Simulation summary

Calculations on tetragonal NbRh4Al5 (#123) with PBEsol+DMFT yield a calculated band gap of 0.00 eV. Calculations on cubic ZrRh2Zn (#225) with rMS-RPBEl yield a density of states within about 0.2 eV of the Fermi level of 0.194 states/eV per atom and a mean Fermi velocity of 4.820 10⁵ m/s.